{"formula": "orthorhombic BiNb5 (1 0 0)", "sg": "Cmmm", "case": "9.2-Å-thick slab", "xc": "rMS-RPBEl", "DOS within ~0.2 eV of EF [states/eV per atom]": 0.897}
{"formula": "orthorhombic TaAsTe (0 0 1)", "sg": "Immm", "case": "19.3-Å-thick slab", "xc": "r2SCAN+SOC", "DOS within ~0.2 eV of EF [states/eV per atom]": 0.531}